Calculated properties

Q: What does rev-vdW-DF2 give for CF at an sulfur site in freestanding monolayer 2H-WS2?
A: The favoured charge state q for EF in the middle of the gap is -1 e.

Q: What does HSE give for a single Ni atom adsorbed on a suspended 2H-WTe2 monolayer?
A: The favoured charge state q for EF in the middle of the gap is 0.00 e and the one and only stable charge state is 0.00 e.

Task: estimate the HSE result for free-standing 2H-MoSe2 monolayer with an Pd interstitial inside the layer.
Answer: favoured charge state q for EF in the middle of the gap 0.00 e, most positive thermodynamically stable charge 1 e and minimum stable defect charge q_min -1 e